{"formula": "RbZnBi", "sg": "#194", "case": "type: half-Heusler", "xc": "a second structure type", "E_g^DFT (half-Heusler) [eV]": 0.00}